Calculated properties

Crystal  Space group  System  Theory  ⟨δ⟩ relative to CaSnO₃ or SnO₂ [mm/s]
YSn₂  Cmcm  Sn-119 Moessbauer spectrometry  r2SCAN meta-GGA  2.17
La4RuSn3  Pmm2  119Sn Mössbauer spectrum  r2SCAN meta-GGA  1.94
Ba₂Au₄InSn₃  P-4m2  Sn-119 Moessbauer spectrometry  r2SCAN meta-GGA  2.02
β-LiSn  -  Sn-119 Moessbauer spectrometry  r2SCAN meta-GGA  2.28
La₁₀Sn₄N₃  I4/mmm  Sn-119 Moessbauer spectrometry  r2SCAN meta-GGA  1.81
ordered Sr₀.₅Ca₀.₅SnAs  P4mm  Sn-119 Moessbauer spectrometry  r2SCAN+rVV10  2.34
Ca₂Pd₄AuSn₃  P-4m2  Sn-119 Moessbauer spectrometry  r2SCAN meta-GGA  1.84
La3Rh2Sn4  C2/m  119Sn Mössbauer spectrum  r2SCAN meta-GGA  1.93
ordered NbRhSn₀.₅Ge₀.₅  Pm  Sn-119 Moessbauer spectrometry  r2SCAN meta-GGA  1.48
CaLa₃Sn₁₂  P4/mmm  Sn-119 Moessbauer spectrometry  r2SCAN meta-GGA  2.50
Ba2InSn8  P-1  119Sn Mössbauer spectrum  r2SCAN meta-GGA  2.41
Mg₃In₂Sn₆  P-1  Sn-119 Moessbauer spectrometry  r2SCAN meta-GGA  2.66
LaPtSn₂  Cmcm  Sn-119 Moessbauer spectrometry  r2SCAN meta-GGA  1.87
ScHfNi₂Sn₂  P3m1  Sn-119 Moessbauer spectrometry  r2SCAN meta-GGA  1.54
Ca₂Pt₂Sn₃  C2/m  Sn-119 Moessbauer spectrometry  r2SCAN meta-GGA  1.86
La₃Pd₂Sn₄  C2/m  Sn-119 Moessbauer spectrometry  r2SCAN meta-GGA  1.86
BaGa2Sn6  P4/mmm  119Sn Mössbauer spectrum  r2SCAN meta-GGA  2.80
Cu₂Sn₃  P6₃/mmc  Sn-119 Moessbauer spectrometry  r2SCAN meta-GGA  2.31
Sc₇Sn₃  Immm  Sn-119 Moessbauer spectrometry  r2SCAN meta-GGA  1.65
layered double perovskite La₂CuSnO₆  -  Sn-119 Moessbauer spectrometry  r2SCAN meta-GGA  0.14
MgSn₃Cl₈  C222  Sn-119 Moessbauer spectrometry  r2SCAN+rVV10  4.33
La₄ZnSn₃  Pmm2  Sn-119 Moessbauer spectrometry  r2SCAN meta-GGA  1.92
Sr3PdSn3  C2/m  119Sn Mössbauer spectrum  r2SCAN meta-GGA  1.99
Ca₃AgSn₁₂  P4/mmm  Sn-119 Moessbauer spectrometry  r2SCAN meta-GGA  2.67